Calculated properties

ωB97M-V//ωB97X-D3(BJ) predicts that the gas-phase electron-impact dissociative ionization e + MoSF₃ → MoSF₂⁺ + F + 2e (remark: not checked against measurements) has a minimum energy thermochemically required for the reaction at 0 K of 13.59 eV.

r²SCAN with HSE06 band edges predicts that Na on In's site in bixbyite In2O3 [Ia-3] (on the 24d site with 6 O neighbours at a mean 2.19 Å) (remark: a further charge may be stable) has a most positive thermodynamically stable charge state of 0.00 e and a lower limit of the stable charge states of -2 e.

ωB97X-D3(BJ) gives the gas-phase ligand exchange VOCl3 + Zn(C2H5)2 → VO(C2H5)Cl2 + Zn(C2H5)Cl an entropy of the singlet transition state relative to the separated reactants at 298 K and 1 bar of -182.2 J/(mol K) and a ΔE_ZPE (singlet TS minus separated reactants) of 2.6 kJ/mol.

r²SCAN+rVV10 predicts that w-Al₀.₇₅Sc₀.₂₅N:Y with Y at 4.17% of cation sites (fully relaxed, single Al₃₄Sc₁₂Y₂N₄₈ SQS, single domain) (remark: not checked against measurements) has an elastic modulus C11 of 314 GPa, an elastic modulus C12 of 147 GPa, an elastic modulus C13 of 129 GPa, an elastic modulus C33 of 240 GPa and an elastic modulus C44 of 100 GPa.

r²SCAN+rVV10 with HSE06 band edges + a hydrogenic model with r²SCAN's band mass predicts that the point defect Cuᵢ in wurtzite cadmium selenide (dopant-favourable growth limit, μ_Cu − μ_Cu(elemental) = 0 eV) (remark: a lower state may be missing; not checked against measurements) has a defect formation energy ΔH_D,q (q = 0, E_F = E_V) of 1.45 eV.

PBE0-D3(BJ) on r²SCAN+rVV10 geometries predicts that one H2O molecule in borophosphosilicate glass with three B and two P to 14 Si (modelled as Si28B6P4O75) (at one cell's lowest site, centred 2.32 Å from the nearest atom of the undisturbed glass, closest contact H to O 1.54 Å) (remark: not checked against measurements; the glass is a bond-switching model) has a solution energy E_sol (gas-phase reference, negative = bound) of -0.91 eV.

DD-r²SCAN gives the (V(Hf) + V(O)) complex in monoclinic hafnium oxide [P2₁/c, #14] (lowest-energy configuration for each charge state) (remark: a doubtful electronic state; its two charges lie on unlike sites or axes; not checked against measurements) a trap level E_t − E_v (2-/3-) of 5.56 eV, a pressure derivative of the (-2/-3) level position above the valence-band maximum of 23 meV/GPa and a pressure derivative of the (-2/-3) level depth below the conduction-band minimum of -15 meV/GPa.

ωB97X-D3(BJ) predicts that an intermediate species in the vapor-phase ligand exchange of HfI₄ with BH₃ producing HfHI₃ and BH₂I (spin multiplicity 1, containing both the breaking and the forming bonds) has a Hf–I distance (bond broken in the reaction) of 2.86 Å, a Mayer bond order of the Hf–I bond broken in the reaction of 0.60, a B–H distance (bond broken in the reaction) of 1.24 Å, a Mayer bond order of the B–H bond broken in the reaction of 0.69, a r_Hf–H (bond formed during the reaction) of 2.14 Å and a Mayer bond order for the hafnium–hydrogen bond established in the course of the reaction of 0.26.

ωB97X-D3(BJ) gives gaseous RuCp(CO)2 (name: dicarbonyl(cyclopentadienyl)ruthenium) a shortest center-to-ligand Ru-C distance of 1.880 Å, a largest Ru–C separation between centre and ligand of 2.279 Å, a C–Ru–C interatomic angle of 92 deg, a minimum carbon–ruthenium–cyclopentadienyl angle of 129 deg and a largest C–Ru–cyclopentadienyl angle of 130 deg.

rev-vdW-DF2//r²SCAN+rVV10 gives 1,3-dimethylimidazol-2-ylidene adsorbed on β-Si3N4(0001) with 6.0 F and 6.0 NH per nm² (coverage 0.67 per nm², intact) (remark: not checked against measurements) an E_ads (negative for stable adsorption) of -0.54 eV.

HSE06 predicts that the (Al(Zn) + N(O)) complex in monoclinic InGaZnO₄ (IGZO) [P2/m, #10] (Ga and Zn ordered in rows, charge +1, spin 1/2, on the O site with 2 Ga and 2 Zn at a mean 2.03 Å, about Cs symmetry, nucleus: N with 1 Al at 1.91 Å and 2 Ga at 1.96 to 1.97 Å, part of the defect and with the most spin) has an isotropic hyperfine parameter A_iso of ¹⁴N of 30.8 MHz, an axial part b of the ¹⁴N hyperfine interaction (A∥ = a_iso + 2b) of 39.4 MHz, a quadrupolar coupling constant C_Q for nitrogen-14 of 4.50 MHz, a quadrupolar asymmetry parameter η_Q of 0.27, a N↑ − N↓ in the atom's Voronoi cell of 0.844 electrons and an integrated s spin density inside the atomic PAW sphere of 0.022 electrons.

HISS gives interstitial H in amorphous Ga2O3 (180-atom sample no. 8, Fermi level at the conduction band minimum, against ½H2) (remark: a learned potential made the glass; not checked against measurements) an E_f at the most stable site (q = +1) of 0.40 eV and a minimum formation energy across sites in the -1 charge state, excluding non-hydride configurations at -1 of -0.09 eV.

scalar-relativistic ωB97M-V predicts that an isolated pair of neutral Sb and Ir atoms (lowest electronic state found, relative to the separate atoms) (remark: not checked against measurements) has an interatomic potential energy U(r) at r = 0.9 Å of 492.4 eV and an interatomic potential energy U(r) at r = 1 Å of 312.0 eV.

ωB97M-V//ωB97X-D3(BJ) gives the gas-phase dissociation BHCl⁻ → BH⁻ + Cl (remark: not checked against measurements) a reaction energy for dissociation at 0 K of 4.99 eV.

transition-state theory on r²SCAN+rVV10 gives the reaction Sb (second layer) + Ge (top layer) → Sb (top layer) + Ge (second layer) (direct exchange between the top two layers; the two bonded atoms swap places directly, with no adatom or vacancy to help) on clean Ge(001)-2×1 (2.56 nm² cell) (remark: not checked against measurements; a bare dimer is flat rather than buckled in some state; the reference surface relaxed to a lower form) a log10[k(300 °C)/s⁻¹] of 2.5, a log10[k(400 °C)/s⁻¹] of 4.1 and a log10[k(500 °C)/s⁻¹] of 5.3.

unimolecular rate theory on r²SCAN-D4//PBE0-D3(BJ) predicts that gaseous CH2NCCH (at 10 Pa with 100 Pa N₂ as the bath gas) (remark: the same calculation in ωB97M-V missed its lab check on main-group rates; faster routes may be missing) has a lg(k_upper / s⁻¹) at 100 °C, one-step unimolecular decomposition, sum over channels of -38.6, a lg(k_upper / s⁻¹) at 200 °C, one-step unimolecular decomposition, sum over channels of -26.9, a lg(k_upper / s⁻¹) at 300 °C, one-step unimolecular decomposition, sum over channels of -19.3 and a lg(k_upper / s⁻¹) at 400 °C, one-step unimolecular decomposition, sum over channels of -14.0.

r²SCAN+rVV10 predicts that Gd-doped monoclinic Hf₀.₅Zr₀.₅O₂ (P21/c) with Gd on 6.25% of cation sites and charge-compensating vacancies on 1.56% of O sites (epitaxially strained to the (001) plane of the polar phase at -3% biaxial strain, in its own lowest-energy orientation, single Hf₁₅Zr₁₅Gd₂O₆₃ SQS) has an effective coordination number around O of 3.3 and an average length of bonds to O of 2.109 Å.

ωB97M-V//ωB97X-D3(BJ) predicts that the gas-phase dissociative ionization e⁻ + Ag(Me-amd) → Ag + Me-amd⁺ (rearranged) + 2 e⁻ (Me-amd: N,N'-dimethylacetamidinato) (remark: not checked against measurements) has a minimum energy thermochemically required for the reaction at 0 K of 10.20 eV.

r²SCAN + harmonic transition-state theory predicts that F interstitial migration in hexagonal Pd₂Si (palladium silicide) [P-62m, #189] (fastest diffusion direction [001], 1 bar F₂, dilute limit assumed, compound formation neglected) (remark: not checked against measurements; beyond the dilute limit, so only a formal value) has a log10 permeability in atoms/(m·s) at 100 °C of 17.1, a log10 permeability in atoms/(m·s) at 400 °C of 17.6 and a log10 permeability in atoms/(m·s) at 800 °C of 17.9.

r²SCAN + Boltzmann transport with a constant mean free path predicts that hexagonal La₇Ni₃ [P6₃mc, #186] (crystal structure from r2SCAN) (remark: not checked against measurements) has a Δρ_⊥/ρ_0 (orbital, averaged over three axes, Bλ = 100 T·nm) of 6.0 %, a Δρ_⊥/ρ_0 (orbital, averaged over three axes, Bλ = 1000 T·nm) of 120 %, a longitudinal orbital MR ratio [ρ(B) − ρ(0)]/ρ(0) at Bℓ = 100 T nm, three-axis mean of 3.0 % and a longitudinal orbital MR ratio [ρ(B) − ρ(0)]/ρ(0) at Bℓ = 1000 T nm, three-axis mean of 38 %.

r²SCAN+rVV10 predicts that the reaction Ru(EtCp)2 → C14H17Ru* + H* (by C-H scission; Ru(EtCp)2 = bis(ethylcyclopentadienyl)ruthenium) at a full inhibitor layer of 2,2,6,6-tetramethyl-3,5-heptanedione (enol) (bound by Hthd → C11H19O2* + ½ H2; 1.9 per nm²), less one molecule per cell, on clean ruthenium (0001) surface (surface cell area 1.57 nm²) (remark: not checked against measurements; the inhibitors move aside, over an unknown barrier) has an E_TS relative to the separated reactants of -0.44 eV, an activation barrier relative to the adsorbed state of 0.81 eV, a transition-state energy difference between the inhibited and uninhibited surfaces (inhibited − uninhibited, each at its best site) of 1.85 eV and a reaction energy to the adsorbed products, relative to the separated reactants of -1.21 eV.

ωB97M-V//ωB97X-D3(BJ) gives the gas-phase dissociative electron attachment e⁻ + CuF(dmap) → Cu(dmap)⁻ + F (dmap: 1-dimethylamino-2-propoxo) (remark: not checked against measurements) a minimum energy thermochemically required for the reaction at 0 K of 4.11 eV.

ωB97M-V//r²SCAN+rVV10 predicts that HF on the bare (11-20) face of 4H-SiC (coverage 0.93 per nm², reacted: split into F (on Si) and H (on C), 1 F-H bond opened) (remark: the same calculation in r2SCAN+rVV10 missed its lab check) has a reactive adsorption energy from the gas (negative if exothermic) of -3.90 eV.

r²SCAN on r²SCAN+rVV10 geometries predicts that a vacuum-separated ZrO₂ (-111) slab containing 5 cation layers and constructed from the monoclinic structure (space group P21/c) (44 Å² surface cell, 2 H₂O added to each of the top and bottom faces) (remark: not checked against measurements) has an energy measured from the monoclinic (P21/c) bulk and a reservoir of free H₂O at 0 K of 56.6 meV per cation.

PBEsol gives amorphous AuAl2 (melt-quenched) (remark: a learned potential made the glass) a D(E_F) of 0.32 states/(eV atom) and an energy above the Fm-3m crystal of 0.217 eV/atom.

harmonic transition-state theory on rev-vdW-DF2 predicts that AlHI* ⟶ AlI* + H* at the Al-terminated (110) facet of γ-phase TiAl (remark: this method missed its lab check on barriers; no saddle, as the path falls straight to the products) has a log₁₀ of the forward rate constant k_f (s⁻¹) at 200 °C of 12.1, a log₁₀ of the forward rate constant k_f (s⁻¹) at 300 °C of 12.2, a log₁₀ of the forward rate constant k_f (s⁻¹) at 400 °C of 12.3 and a log10 of the backward rate constant in site⁻¹ s⁻¹ at 300 °C and unit coverages of 7.5.

PBE0-D3(BJ)//ωB97X-D3(BJ) gives the gas-phase dissociation SiMe(CF3) → Si(CF3) + CH3 (remark: not checked against measurements) a dissociation energy at 0 K of 3.19 eV.

HSE06 gives C on B's site in BN [F-43m] (remark: this method missed its lab check) a most positive thermodynamically stable charge state of 1 e and a lower limit of the stable charge states of -1 e.

transition-state theory on HSE06-D3(BJ)//r²SCAN+rVV10 predicts that the reaction [C5H7O2]* + MoO2Cl2 → Cl* + [C5H7O2]MoO2Cl* at a full inhibitor layer of acetylacetone (enol) (bound by Hacac + OH* → C5H7O2* + H2O; 0.7 per nm²) on methylated amorphous SiO2 (a model of SiOCH), with 2.8 Si-CH3 and 1.4 OH per nm² (1.45 nm² cell, gas at 10 Pa) (remark: not checked against measurements; from a constrained structure, not a true saddle; one patch of a glass that a learned potential made; the product can fall back, so it assumes a further step that takes 1 s; the slab may have a lower form; with estimated vibrations) has a base-10 logarithm of the per-site net rate in s⁻¹ at 250 °C, assuming no competing reactions of -21.6, a base-10 logarithm of the per-site net rate in s⁻¹ at 400 °C, assuming no competing reactions of -19.8 and a base-10 logarithm of the per-site net rate in s⁻¹ at 550 °C, assuming no competing reactions of -18.6.

r²SCAN+rVV10 gives a shorted AlN thin-film capacitor (wurtzite structure, (0001) orientation) with ZrB₂(0001) electrodes terminated by zirconium (8-cation-layer film, ZrB₂ electrodes (AlB₂ structure) strained to the film's lattice, monodomain, sharp interfaces) (remark: the same calculation in HSE06 missed its lab check) a φ_Bn at the interface where P points from the electrode into the film of 0.69 eV, an electron Schottky barrier height with polarization pointing toward the interface of 2.84 eV, an E_F − E_V at the interface that the polarisation points away from of 4.29 eV and a hole injection barrier at the electrode to which the polarization points of 2.15 eV.

optB88-vdW//rev-vdW-DF2 predicts that RuH₂(PF₃)₂* → RuH₂(PF₃)* + PF₃* on Ru/Si-terminated RuSi(110) with the CsCl structure (remark: the same calculation in rev-vdW-DF2 missed its lab check; the barrier may be too low, as DFT didn't follow the whole path) has an intrinsic activation energy of the surface step, from the adsorbed reactant of 0.99 eV.

harmonic transition-state theory on rev-vdW-DF2 predicts that the reaction Mo(N(CH3)2)(NH3)* → Mo(N(CH3)2)* + NH3* on Mo/N-terminated β-Mo2N(001) (remark: this method missed its lab check on barriers) has a log₁₀ of the forward rate constant k_f (s⁻¹) at 200 °C of 5.8, a log₁₀ of the forward rate constant k_f (s⁻¹) at 300 °C of 7.0 and a log₁₀ of the forward rate constant k_f (s⁻¹) at 400 °C of 7.9.